DFT results

Within r2SCAN+rVV10, the Ag(111) surface carrying 4.6 adsorbed bromine atoms per nm², with no termination before adsorption (0.86 nm² surface cell) is found to have a number of back bonds broken in the simulation cell of 0.

Within r2SCAN+rVV10, F/4H-SiC(11-20) at 7.5 F per nm², starting from the bare surface (1.07 nm² surface cell) is found to have a number of back bonds broken in the simulation cell of 0.

rearranged amorphous SiO2 with free OH groups after adsorption of 5.5 HF/nm² (1.45 nm² surface cell) was studied in r2SCAN+rVV10 (remark: a rebuilt layer, which a real surface needn't reach; one patch of a glass that a learned potential made), where its number of back bonds broken in the simulation cell equals 10.

initially clean Si(100)-p(2×2) with buckled dimers after adsorption of 1.7 N atoms per nm² (1.18 nm² surface cell) was studied in r2SCAN+rVV10 (remark: a rebuilt layer, which a real surface needn't reach), where its number of back bonds broken in the simulation cell equals 3.